First-principles data

We ran DD-PBE0 on HSE06 geometries on a defect pair of manganese at the gallium position and beryllium at an interstitial site (Mn_Ga–Be_i) in gallium mononitride (charge +1, spin 5/2, about Cs symmetry, nucleus: Ga with 4 N at 1.88 to 2.03 Å and 1 Be at 2.27 Å, 3.6 Å from the atom with the most spin, mean of 2 alike) and found that its ⁶⁹Ga nuclear quadrupole coupling eQV_zz/h is 38.1 MHz and its net spin within the atom's Voronoi cell is 0.007 electrons.
When Be on Ga's site next to Li on Ga's site in β-Ga2O3 [C2/m] (charge 0, spin 1/2, on the Ga site with 4 O at a mean 1.84 Å and the Ga site with 4 O at a mean 1.84 Å, about C1 symmetry, nucleus: Ga with 6 O at 1.94 to 2.08 Å, 1.96 Å from the atom with the most spin) is calculated with PBEsol on HSE06 geometries, the ⁶⁹Ga nuclear quadrupole coupling eQV_zz/h is 11.8 MHz and the net spin within the atom's Voronoi cell is -0.003 electrons.